Calculated properties

monoclinic CuSbS2 (copper antimony disulfide) (Cc) / r2SCAN shifted to the HSE06 gap / theoretical offset of the absorption onset above the band gap: 0.07 eV / direct optical absorption onset E_onset at 10 μm⁻¹: 2.08 eV / absorption coefficient at 589 nm from direct transitions: 11 per μm / photovoltaic efficiency limit of a 0.5 μm film from direct optical transitions: 28.0 %
monoclinic K2TiSi6O15 (Cc) / r2SCAN meta-GGA / 2p orbital population per O atom (occupied states): 5.2 / mean energy of the filled oxygen 2p states measured from the valence band edge: -2.81 eV